## reaction 2 MoOF4(g) + 3/2 N2H4(g) → Mo(s) + MoO2F2(g) + 3/2 N2(g) + 6 HF(g)
CCSD(T) with measured sublimation enthalpies results
ΔH_298K for the reaction: -1.64 eV

## reaction RuH2(PF3)4(g) + 4 N2O(g) → Ru(s) + 4 POF3(g) + H2(g) + 4 N2(g)
ωB97M-V with measured sublimation enthalpies results
remark: this method missed its lab check
ΔH_298K for the reaction: -13.35 eV

## reaction Ir(CH2CHCH2)3(g) → Ir(s) + 3 CH2CCH2(g) + 3/2 H2(g)
ωB97M-V with measured sublimation enthalpies results
remark: this method missed its lab check
ΔH_298K for the reaction: 3.21 eV

## reaction Rh(acac)(cod)(g) + 11 (CH3)2NNH2(g) → Rh(s) + 11 CH3NCH2(g) + 11 HCN(g) + 2 CO(g) + 41/2 H2(g), acac: acetylacetonate, cod: 1,5-cyclooctadiene
CCSD(T) with measured sublimation enthalpies results
ΔH_298K for the reaction: 15.20 eV